Calculated properties

Crystal  Theory  Remark  Result
a single Ta adatom at a close-packed step of Pt(100)  transition-state theory on PBEsol with r2SCAN+rVV10's prefactor  the same calculation in r2SCAN+rVV10 missed its lab check on barriers; the adatom is metastable, as it's lower once it enters or rearranges the surface; the prefactor is assumed, and may be tenfold off  Γ_ex per path for step descent at 25 °C 9.4e+08 s⁻¹; Γ_ex per path for step descent at 100 °C 4.7e+09 s⁻¹; Γ_ex per path for step descent at 250 °C 2.9e+10 s⁻¹; Γ_ex per path for step descent at 400 °C 8e+10 s⁻¹
single Rh adatom at a close-packed step of Nb(110)  transition-state theory on RPBE with PBEsol's prefactor  the same calculation in r2SCAN+rVV10 missed its lab check on barriers; the slab's magnetism may be an artefact; the prefactor is assumed, and may be tenfold off  Γ_ex per path for step descent at 25 °C 13 s⁻¹; Γ_ex per path for step descent at 100 °C 2100 s⁻¹; Γ_ex per path for step descent at 250 °C 740000 s⁻¹; Γ_ex per path for step descent at 400 °C 1.9e+07 s⁻¹
single Sn adatom at a close-packed step of Mo(110)  transition-state theory on RPBE with r2SCAN+rVV10's prefactor  the same calculation in r2SCAN+rVV10 missed its lab check on barriers; the prefactor is assumed, and may be tenfold off  Γ_ex per path for step descent at 25 °C 5.8e-05 s⁻¹; Γ_ex per path for step descent at 100 °C 0.12 s⁻¹; Γ_ex per path for step descent at 250 °C 750 s⁻¹; Γ_ex per path for step descent at 400 °C 94000 s⁻¹
isolated Ir adatom at an Ti-alloyed B-type step edge on Ir(111) (Ti in alternate edge sites)  transition-state theory on RPBE with r2SCAN+rVV10's prefactor  the same calculation in r2SCAN+rVV10 missed its lab check on barriers; the adatom is metastable, as it's lower once it enters or rearranges the surface; the added element's arrangement is assumed; the prefactor is assumed, and may be tenfold off  Γ_ex per path for step descent at 25 °C 3.1e+08 s⁻¹; Γ_ex per path for step descent at 100 °C 1.9e+09 s⁻¹; Γ_ex per path for step descent at 250 °C 1.5e+10 s⁻¹; Γ_ex per path for step descent at 400 °C 4.8e+10 s⁻¹
isolated Pd atom adsorbed at the B-type ledge of Rh(111) (triangular microfacet geometry)  transition-state theory on PBEsol  the same calculation in r2SCAN+rVV10 missed its lab check on barriers; the prefactor is assumed, and may be tenfold off  Γ_ex per path for step descent at 25 °C 13 s⁻¹; Γ_ex per path for step descent at 100 °C 2300 s⁻¹; Γ_ex per path for step descent at 250 °C 800000 s⁻¹; Γ_ex per path for step descent at 400 °C 2e+07 s⁻¹
isolated Al atom adsorbed at the B-type ledge of Re(0001) (triangular microfacet geometry)  transition-state theory on PBEsol with r2SCAN+rVV10's prefactor  the same calculation in r2SCAN+rVV10 missed its lab check on barriers; the prefactor is assumed, and may be tenfold off  Γ_ex per path for step descent at 25 °C 0.00014 s⁻¹; Γ_ex per path for step descent at 100 °C 0.28 s⁻¹; Γ_ex per path for step descent at 250 °C 1600 s⁻¹; Γ_ex per path for step descent at 400 °C 200000 s⁻¹
one Pd adatom at the A step of Ru(0001), the step with a square microfacet  transition-state theory on r2SCAN+rVV10 with PBEsol's prefactor  this method missed its lab check on barriers; the program warned about an electronic state; the slab's magnetism may be an artefact; the prefactor is assumed, and may be tenfold off  Γ_ex per path for step descent at 25 °C 0.00038 s⁻¹; Γ_ex per path for step descent at 100 °C 0.55 s⁻¹; Γ_ex per path for step descent at 250 °C 2200 s⁻¹; Γ_ex per path for step descent at 400 °C 220000 s⁻¹
single Rh adatom at a close-packed step of Al(100)  transition-state theory on r2SCAN+rVV10  this method missed its lab check on barriers; the adatom is metastable, as it's lower once it enters or rearranges the surface; the prefactor is assumed, and may be tenfold off; only a scale, as the barrier is under 3 kT  Γ_ex per path for step descent at 25 °C 2e+12 s⁻¹; Γ_ex per path for step descent at 100 °C 2e+12 s⁻¹; Γ_ex per path for step descent at 250 °C 2.1e+12 s⁻¹; Γ_ex per path for step descent at 400 °C 2.1e+12 s⁻¹
isolated Fe atom adsorbed at the B-type ledge of Cu(111) (triangular microfacet geometry)  transition-state theory on PBEsol with r2SCAN+rVV10's prefactor  the same calculation in r2SCAN+rVV10 missed its lab check on barriers; the prefactor is assumed, and may be tenfold off  Γ_ex per path for step descent at 25 °C 6.1e+10 s⁻¹
isolated Mo atom adsorbed at the B-type ledge of Os(0001) (triangular microfacet geometry)  transition-state theory on r2SCAN+rVV10  this method missed its lab check on barriers; the prefactor is assumed, and may be tenfold off  Γ_ex per path for step descent at 25 °C 2.1e-06 s⁻¹; Γ_ex per path for step descent at 100 °C 0.0095 s⁻¹; Γ_ex per path for step descent at 250 °C 140 s⁻¹; Γ_ex per path for step descent at 400 °C 28000 s⁻¹
a single Ag adatom at a close-packed step of Au(100)  transition-state theory on RPBE with r2SCAN+rVV10's prefactor  the same calculation in r2SCAN+rVV10 missed its lab check on barriers; the prefactor is assumed, and may be tenfold off  Γ_ex per path for step descent at 25 °C 75000 s⁻¹; Γ_ex per path for step descent at 100 °C 2.5e+06 s⁻¹; Γ_ex per path for step descent at 250 °C 1.3e+08 s⁻¹; Γ_ex per path for step descent at 400 °C 1.2e+09 s⁻¹
isolated In atom adsorbed at the B-type ledge of Zn(0001) (triangular microfacet geometry)  transition-state theory on RPBE with r2SCAN+rVV10's prefactor  the same calculation in r2SCAN+rVV10 missed its lab check on barriers; the prefactor is assumed, and may be tenfold off  Γ_ex per path for step descent at 25 °C 1.1e+09 s⁻¹; Γ_ex per path for step descent at 100 °C 4.2e+09 s⁻¹; Γ_ex per path for step descent at 250 °C 2e+10 s⁻¹